First-principles data

## thulium ruthenium germanide (TmRuGe) (Pnma)
DFT (r2SCAN) results
dimensionless electron–phonon coupling (EPC) strength λ: 0.60
share of the total EPC constant due to the three lowest-frequency phonon branches: 17 %
SC transition temperature with 4f magnetism ignored: 2.3 K
Tc (anisotropic gap, no 4f moments): 2.4 K
Tc (McMillan, no 4f moments): 2.5 K
superconducting transition temperature from the Allen–Dynes equation without 4f moments: 2.6 K

## tantalum carbide (Ta₃C₂) (R3̄m)
PBEsol with spin–orbit coupling results
dimensionless electron–phonon coupling (EPC) strength λ: 0.35
share of the total EPC constant due to the three lowest-frequency phonon branches: 26 %
critical temperature for superconductivity: 0.13 K
anisotropic superconducting transition temperature: 0.12 K
Tc^McMillan: 0.16 K
Tc^AD: 0.16 K

## TaGa2Al (I-4m2)
PBEsol with spin–orbit coupling results
dimensionless electron–phonon coupling (EPC) strength λ: 0.09
share of the total EPC constant due to the three lowest-frequency phonon branches: 24 %
critical temperature for superconductivity: 0.00 K
anisotropic superconducting transition temperature: 0.00 K
renormalized Sommerfeld coefficient γ0(1 + λep): 1.4 mJ/(K² mol of formula units)
density of states at the Fermi level for both spins: 0.14 per eV per atom

## Fe4Ge (I4/m)
DFT (PBEsol) results
spin-resolved e-ph coupling parameter λ (minority spin): 0.31
minority-spin transport electron-phonon coupling constant: 0.31

## Sr5Rh14B10 (Fmmm)
DFT (PBEsol) results
dimensionless electron–phonon coupling (EPC) strength λ: 0.16
share of the total EPC constant due to the three lowest-frequency phonon branches: 4 %
critical temperature for superconductivity: 0.00 K
anisotropic superconducting transition temperature: 0.00 K
renormalized Sommerfeld coefficient γ0(1 + λep): 15 mJ/(K² mol of formula units)
density of states at the Fermi level for both spins: 0.19 per eV per atom

## thorium palladium germanide (ThPd₂Ge₂) (I4/mmm)
DFT (r2SCAN) results
dimensionless electron–phonon coupling (EPC) strength λ: 0.49
share of the total EPC constant due to the three lowest-frequency phonon branches: 41 %
critical temperature for superconductivity: 0.71 K
anisotropic superconducting transition temperature: 0.87 K
Tc^McMillan: 0.81 K
Tc^AD: 0.82 K

## yttrium copper germanide (YCu₂Ge₂) (I4/mmm)
DFT (r2SCAN) results
dimensionless electron–phonon coupling (EPC) strength λ: 0.27
share of the total EPC constant due to the three lowest-frequency phonon branches: 34 %
critical temperature for superconductivity: 0.00 K
anisotropic superconducting transition temperature: 0.00 K
renormalized Sommerfeld coefficient γ0(1 + λep): 3.5 mJ/(K² mol of formula units)
density of states at the Fermi level for both spins: 0.23 per eV per atom

## yttrium aluminum nitride (Y₃AlN) (Pm3̄m)
DFT (r2SCAN) results
dimensionless electron–phonon coupling (EPC) strength λ: 0.22
share of the total EPC constant due to the three lowest-frequency phonon branches: 18 %
critical temperature for superconductivity: 0.00 K
anisotropic superconducting transition temperature: 0.00 K
renormalized Sommerfeld coefficient γ0(1 + λep): 5.7 mJ/(K² mol of formula units)
density of states at the Fermi level for both spins: 0.40 per eV per atom